When the band of the Hf-O stretch of OH bonded to Hf (the 3rd highest in wavenumber of 3 such; one mode per cell) at the reacting site after the step O-Hf(C5H5)(OH)2* + H2O → O-Hf(OH)3* + CpH (earlier: HfCp(NMe2)3 binds at O-H and loses NMe2 as HNMe2, then H2O replaces the grafted group's NMe2 with OH, releasing HNMe2 (twice)) on (101) surface of α-cristobalite SiO2 with 4.9 Q³ silanols/nm² (1.6 nm² cell) is calculated with PBEsol (remark: such values missed their lab check in r2SCAN+rVV10; the product may have lower forms; less sure, as it couples to atoms that were held), the ν̃_harm is 569 cm-1.